{"compound": "Eu1 N7 Si4 Y1", "space_group": "P6_3mc", "method": "r2SCAN meta-GGA", "magnetic moment at the Eu site [μ_B]": 6.87}